Calculated properties

We ran hybrid DFT (HSE06) on a gold dopant on a tin site (Au(Sn)) in fluorite-type PtSn2 (#225) (1 of 16 replaced) (remark: doubtful: it includes the strain energy of another functional's geometry) and found that its substitutional energy is 0.29 eV.
When Hg substituting for In in Sr2Cu3InGe4 (P-4m2) (1 in 4) is calculated with BEEF-vdW (remark: doubtful: it includes the strain energy of another functional's geometry), the substitutional energy is 0.58 eV.
We ran WC on a gold dopant on a silver site (Au(Ag)) (next to 8 Ag and 4 Sn) in intermetallic Ag5Sn2 (#2) (1 of 20 replaced) (remark: doubtful: it includes the strain energy of another functional's geometry) and found that its substitutional energy is -0.16 eV.
When an indium dopant on a palladium site (In(Pd)) in strontium palladium zinc germanide (SrPdZnGe2) (#119) (1 of 5 replaced) is calculated with DFT (r2SCAN) (remark: doubtful), the substitutional energy is 1.02 eV.
We ran PET-OMat-S (machine-learned potential) on a gold dopant on a copper site (Au(Cu)) (site 2 of 2) in intermetallic Ag5Cu3 (#25) (1 of 12 replaced) and found that its substitutional energy is -0.21 eV.
We ran DFT (LDA) on a tin dopant on an antimony site (Sn(Sb)) (3-fold site) in barium antimonide (BaSb3) (#12) (1 of 24 replaced) (remark: doubtful: it includes the strain energy of another functional's geometry) and found that its substitutional energy is -0.10 eV.
When an antimony dopant on a selenium site (Sb(Se)) (site 1 of 4) in hafnium tin selenide (HfSn3Se8) (#2) (1 of 16 replaced) is calculated with MS0 (remark: doubtful: it includes the strain energy of another functional's geometry), the substitutional energy is 1.62 eV.
We ran DFT-PBEsol on a gold dopant on a silver site (Au(Ag)) in intermetallic Zr5AgSn3 (#193) (1 of 4 replaced) and found that its substitutional energy is -0.84 eV.
When a lead dopant on a tin site (Pb(Sn)) in intermetallic Mg4Au2Sn (#166) (1 of 4 replaced) is calculated with MACE-MPA-0 (machine-learned potential), the substitutional energy is 0.27 eV.
When a titanium dopant on a hafnium site (Ti(Hf)) in C14 HfMn2 (1 of 12 replaced) is calculated with DFT-PBEsol (remark: doubtful: the cells may be in different spin or electronic states, so their differences needn't come from the stated change), the substitutional energy is -0.03 eV.
We ran r2SCAN+rVV10 on Ru substituting for Mo in CuMoO4-III (P-1) (1 in 4) (remark: not the ground state; doubtful: it includes the strain energy of another functional's geometry) and found that its substitutional energy is 5.30 eV.
When an arsenic dopant on a sulfur site (As(S)) (site 2 of 4) in mercury zinc sulfide (HgZn2S3) (#146) (1 of 24 replaced) is calculated with PET-OMAD-S (machine-learned potential), the substitutional energy is 1.74 eV.
When an arsenic dopant on a germanium site (As(Ge)) in Zr3GeO8 (#121) (1 of 4 replaced) is calculated with hybrid DFT (HSE06), the substitutional energy is 3.44 eV.
When an arsenic dopant on a germanium site (As(Ge)) (site 1 of 2) in ordered La4Ge2.5Sn0.5 (#82) (1 of 10 replaced) is calculated with SOGGA (remark: doubtful: it includes the strain energy of another functional's geometry), the substitutional energy is -1.25 eV.
When Br substituting for Te (site 2 of 2) in CaIn2Te4 (Cccm) (1 in 16) is calculated with DFT (r2SCAN), the substitutional energy is -0.27 eV.
We ran DFT-PBEsol on a silver dopant on a niobium site (Ag(Nb)) (site 2 of 2) in monoclinic Nb6C5 (#12) (1 of 18 replaced) and found that its substitutional energy is 4.80 eV.